Computed values

## hexagonal SnPdSc (P-62c), r2SCAN structure
r2SCAN with spin–orbit coupling + Boltzmann transport with a constant relaxation time results
remark: the same calculation in r2SCAN missed its lab check on Hall coefficients for a constant mean free path; a component's sign depends on the scattering that is assumed; so anisotropic that a polycrystal's value can lie far from the mean
low-field Hall coefficient R_0 for H ∥ a at T = 295 K: -2.89 ×10⁻¹⁰ m³/C
weak-field ordinary Hall constant at 295 K for a c-axis field (positive if hole-like): 6.92 ×10⁻¹⁰ m³/C
ordinary R_H at 295 K (low-field limit, directional average, negative if electron-like): 0.378 ×10⁻¹⁰ m³/C

## tetragonal In2Ca4N (I41/amd), r2SCAN structure
HSE06 + Boltzmann transport with a constant mean free path results
remark: the same calculation in r2SCAN missed its lab check; so anisotropic that a polycrystal's value can lie far from the mean
low-field Hall coefficient R_0 for H ∥ a at T = 295 K: 15.0 ×10⁻¹⁰ m³/C
weak-field ordinary Hall constant at 295 K for a c-axis field (positive if hole-like): 7.53 ×10⁻¹⁰ m³/C
ordinary R_H at 295 K (low-field limit, directional average, negative if electron-like): 12.5 ×10⁻¹⁰ m³/C

## orthorhombic Ga8Ir3Lu3 (Immm), r2SCAN structure, axes a < b < c
LAK + Boltzmann transport with a constant mean free path results
remark: the same calculation in r2SCAN missed its lab check; the mean Hall coefficient's sign depends on the scattering that is assumed; so anisotropic that a polycrystal's value can lie far from the mean
low-field Hall coefficient R_0 for H ∥ a at T = 295 K: -2.86 ×10⁻¹⁰ m³/C
295 K ordinary Hall coeff. (low field, B along b, − for electrons, + for holes): 3.89 ×10⁻¹⁰ m³/C
weak-field ordinary Hall constant at 295 K for a c-axis field (positive if hole-like): 1.63 ×10⁻¹⁰ m³/C
ordinary R_H at 295 K (low-field limit, directional average, negative if electron-like): 0.885 ×10⁻¹⁰ m³/C

## SrRh2P2 (I4/mmm), r2SCAN structure
r2SCAN + Boltzmann transport with a constant mean free path results
remark: this method missed its lab check; the mean Hall coefficient's sign depends on the scattering that is assumed
low-field Hall coefficient R_0 for H ∥ a at T = 295 K: -0.583 ×10⁻¹⁰ m³/C
weak-field ordinary Hall constant at 295 K for a c-axis field (positive if hole-like): -1.53 ×10⁻¹⁰ m³/C
ordinary R_H at 295 K (low-field limit, directional average, negative if electron-like): -0.898 ×10⁻¹⁰ m³/C

## δ′-Al3Li (Pm-3m), r2SCAN structure
r2SCAN + Boltzmann transport with a constant relaxation time results
remark: this method missed its lab check on Hall coefficients for a constant mean free path; the mean Hall coefficient's sign depends on the scattering that is assumed
ordinary low-field Hall coefficient R_H at 295 K (negative for electrons): 0.255 ×10⁻¹⁰ m³/C

## cubic Ni6Lu3Si2 (Im-3m), r2SCAN structure
HSE06 + Boltzmann transport with a constant relaxation time results
remark: the same calculation in r2SCAN missed its lab check on Hall coefficients for a constant mean free path
ordinary low-field Hall coefficient R_H at 295 K (negative for electrons): -78.9 ×10⁻¹⁰ m³/C

## Sr10Al4Si6O (Immm), r2SCAN structure, axes a < b < c
r2SCAN + Boltzmann transport with a constant relaxation time results
remark: this method missed its lab check on Hall coefficients for a constant mean free path; the mean Hall coefficient's sign depends on the scattering that is assumed; so anisotropic that a polycrystal's value can lie far from the mean; numerically unsure, as it hardly conducts in one direction
low-field Hall coefficient R_0 for H ∥ a at T = 295 K: -146 ×10⁻¹⁰ m³/C
295 K ordinary Hall coeff. (low field, B along b, − for electrons, + for holes): -43.8 ×10⁻¹⁰ m³/C
weak-field ordinary Hall constant at 295 K for a c-axis field (positive if hole-like): -2.12 ×10⁻¹⁰ m³/C
ordinary R_H at 295 K (low-field limit, directional average, negative if electron-like): -63.8 ×10⁻¹⁰ m³/C

## cubic InPt4La (F-43m), r2SCAN structure
r2SCAN + Boltzmann transport with a constant mean free path results
remark: this method missed its lab check; the mean Hall coefficient's sign depends on the scattering that is assumed; the bands' parts of the mean Hall coefficient nearly cancel, so unequal scattering could change even its sign
ordinary low-field Hall coefficient R_H at 295 K (negative for electrons): -0.762 ×10⁻¹⁰ m³/C

## tetragonal Cu4Nb5Si4 (I4/m), r2SCAN structure
r2SCAN with spin–orbit coupling + Boltzmann transport with a constant mean free path results
remark: the same calculation in r2SCAN missed its lab check
low-field Hall coefficient R_0 for H ∥ a at T = 295 K: 1.47 ×10⁻¹⁰ m³/C
weak-field ordinary Hall constant at 295 K for a c-axis field (positive if hole-like): -7.37 ×10⁻¹⁰ m³/C
ordinary R_H at 295 K (low-field limit, directional average, negative if electron-like): -1.48 ×10⁻¹⁰ m³/C

## orthorhombic AgCa2Si3 (Fmmm), r2SCAN structure, axes a < b < c
LAK + Boltzmann transport with a constant mean free path results
remark: the same calculation in r2SCAN missed its lab check; the mean Hall coefficient's sign depends on the scattering that is assumed; so anisotropic that a polycrystal's value can lie far from the mean
low-field Hall coefficient R_0 for H ∥ a at T = 295 K: -3.60 ×10⁻¹⁰ m³/C
295 K ordinary Hall coeff. (low field, B along b, − for electrons, + for holes): -18.2 ×10⁻¹⁰ m³/C
weak-field ordinary Hall constant at 295 K for a c-axis field (positive if hole-like): 17.3 ×10⁻¹⁰ m³/C
ordinary R_H at 295 K (low-field limit, directional average, negative if electron-like): -1.48 ×10⁻¹⁰ m³/C

## tetragonal Hg2Pt (P4/mmm), r2SCAN structure
HSE06 + Boltzmann transport with a constant relaxation time results
remark: the same calculation in r2SCAN missed its lab check on Hall coefficients for a constant mean free path; the lattice has imaginary phonons at 295 K in one or more functionals; the mean Hall coefficient's sign depends on the scattering that is assumed
low-field Hall coefficient R_0 for H ∥ a at T = 295 K: -0.415 ×10⁻¹⁰ m³/C
weak-field ordinary Hall constant at 295 K for a c-axis field (positive if hole-like): 0.364 ×10⁻¹⁰ m³/C
ordinary R_H at 295 K (low-field limit, directional average, negative if electron-like): -0.155 ×10⁻¹⁰ m³/C

## ScOs3B4 (Cmcm), r2SCAN structure, axes a < c < b
PBEsol + Boltzmann transport with a constant relaxation time results
remark: the same calculation in r2SCAN missed its lab check on Hall coefficients for a constant mean free path; the mean Hall coefficient's sign depends on the scattering that is assumed; so anisotropic that a polycrystal's value can lie far from the mean; numerically unsure, as it hardly conducts in one direction
low-field Hall coefficient R_0 for H ∥ a at T = 295 K: 3.75 ×10⁻¹⁰ m³/C
295 K ordinary Hall coeff. (low field, B along b, − for electrons, + for holes): 0.414 ×10⁻¹⁰ m³/C
weak-field ordinary Hall constant at 295 K for a c-axis field (positive if hole-like): -10.6 ×10⁻¹⁰ m³/C
ordinary R_H at 295 K (low-field limit, directional average, negative if electron-like): -2.15 ×10⁻¹⁰ m³/C